DFT results

compound; symmetry; case; theory; remark; result
Zr₂AuAg (100); I4/mmm, #139; film 10.6 angstroms in thickness; PET-MAD-S 1.6 (machine-learned potential); -; surface energy per unit area 1.6 J m⁻²
Al₂PAs (11-20); R-3m, #166; film 3.6 angstroms in thickness; hybrid DFT (HSE06); doubtful: it includes the strain energy of another functional's geometry; surface energy per unit area 0.5 J m⁻²
Ge₄C (110); C2/m, #12; film 7.2 angstroms in thickness; PET-OMat-S (machine-learned potential); -; surface energy per unit area 0.8 J m⁻²
IrRh₃; -; thin film exposing the (111) face, approximately 11 Å thick, with Pt on the outermost Ir sites; DFT (LDA); -; work function 5.6 eV
Ba₇BiSb₂O₂; I4/mmm, #139; -; optPBE-vdW; -; density of electronic states g(E) within roughly 0.4 eV on either side of the Fermi level 0.520 states/eV per atom
Ta4CoSi; P4/mcc; neutral Si vacancy, 24-atom cell; DFT (PBEsol); -; density of electronic states g(E) within roughly 0.4 eV on either side of the Fermi level 0.868 states/eV per atom
MnRuCoSi (110); F-43m, #216; film 4.0 angstroms in thickness; DFT (PBEsol); -; "mean distance to the closest neighbouring atom 2.395 angstrom; distance between the top and bottom atomic planes of the slab 2.252 angstrom; shortest interatomic contact 2.382 angstrom"
Sc2Zr2Fe2SiGe3; Cm; -; MS0; doubtful: it includes the strain energy of another functional's geometry; mixing enthalpy with respect to C2/m ScZrFeGe₂ and C2/m ScZrFeSi₂ -12.16 meV/atom
tetragonal InTe; I4/mcm, #140; zinc on the indium site (Zn_In) (4-fold site), 1/16 substitution; hybrid DFT (HSE06); doubtful; substitutional energy 0.3 eV
Rb₂CuAuI₂Br₄; Fmmm, #69; -; PET-OMat-S (machine-learned potential); -; enthalpy of formation -0.9 eV per atom
L12 VRh₃ (111); -; film 6.5 angstroms in thickness; DFT (LDA); -; calculated band-gap energy 0.0 eV
RbTl₂F₇ (100); Cmmm, #65; film 10.3 angstroms in thickness; N12; doubtful: it includes the strain energy of another functional's geometry; surface energy per unit area 0.2 J m⁻²
MgCd3Hf4Bi4; Amm2; -; EV93; -; density of electronic states g(E) within roughly 0.4 eV on either side of the Fermi level 0.483 states/eV per atom
SrYSe2F; P4/nmm; (101) surface, 7.8 Å film; DFT (PBEsol); -; calculated smallest direct gap 1.257 eV
PtAu; Pmmn, #59; -; DFT (r2SCAN); -; "density of electronic states g(E) within roughly 0.4 eV on either side of the Fermi level 0.914 states/eV per atom; G_VRH 36.06 GPa; VRH Young's modulus 102.2 GPa; Poisson's ratio (Voigt–Reuss–Hill average) 0.416; aggregate compressional wave velocity VP 3.555 km/s; polycrystalline shear wave velocity 1.346 km/s"
Ni6Ge2Si; P-62m; Cu substituting for Ni (13-fold site), 1 in 18; hybrid DFT (HSE06); doubtful: it relaxed to a cell whose proportions differ from the given one's by over 8%; density of electronic states g(E) within roughly 0.4 eV on either side of the Fermi level 0.166 states/eV per atom
Ta3Nb2VC6; C2/m; -; DFT (PBEsol); -; bulk modulus 328 GPa
PbZn₂CdSSe₃; Pmm2, #25; -; AM05; doubtful: it includes the strain energy of another functional's geometry; enthalpy of formation -0.5 eV per atom
Pd5Te; Cmmm; (100) surface, 8.1 Å film; DFT (LDA); -; density of electronic states g(E) within roughly 0.2 eV on either side of the Fermi level 0.953 states/eV per atom
Mn₂AuN (11-20); R-3m, #166; film 4.3 angstroms in thickness; HISS; -; magnetic moment 2.1 μ_B/atom
CaAg₂Si₂; I4/mmm, #139; neutral silver on the calcium site (Ag_Ca), pure-element reservoirs, 25-atom supercell; MACE-MPA-0 (machine-learned potential); -; E_f 3.1 eV
Ba₂As (100); I4/mmm, #139; film 4.9 angstroms in thickness; hybrid DFT (HSE06); -; density of electronic states g(E) within roughly 0.2 eV on either side of the Fermi level 1.071 states/eV per atom
Mn2FePtPd8; Cm; -; hybrid DFT (HSE06); -; magnetic moment 1.2 μ_B/atom
Ti₃Nb₃GeSi₂ (10-10); P-62m, #189; film 11.8 angstroms in thickness; r2SCAN+D3(BJ); -; calculated band-gap energy 0.0 eV